First-principles data

In2 N4 Na1 Sb1 in No. 31 by HSE => calculated Eg (direct) 1.62 eV, calculated energy gap including spin-orbit interaction 1.61 eV
Ag2 Ra1 S4 Si1 in No. 121 by HSE => calculated Eg (direct) 2.87 eV, calculated energy gap including spin-orbit interaction 2.06 eV, mass density 5.19 g/cc, signed distance to the hull of all other phases (positive above) -35 meV/atom